{"compound": "BaMg5Sb4", "space_group": "P-3m1, No. 164", "method": "DFT-r2SCAN", "D_calc [g/cc]": 4.23, "formation energy with respect to competing phases [meV per atom]": 19, "atomisation energy per atom [eV atom⁻¹]": 2.80}